Computed values

At the MS0 level, Au1 F6 Ni1 (P3) (remark: doubtful: it includes the strain energy of another functional's geometry) shows a configurational energy (R-3 ordering taken as zero) of 0.110 meV atom⁻¹. According to r2SCAN meta-GGA, AuAgF6 (P3) (remark: doubtful: two programs disagree under PBEsol) has a configurational energy (R-3 ordering taken as zero) of 53.92 meV atom⁻¹. At the SevenNet-0 (machine-learned potential) level, F6 Rh1 Zn1 (P-3) shows a configurational energy (R-3 ordering taken as zero) of 104.6 meV atom⁻¹. At the WC level, Al1 Cu1 F6 (P-3) (remark: doubtful: it includes the strain energy of another functional's geometry) shows a configurational energy (R-3 ordering taken as zero) of -46.01 meV atom⁻¹.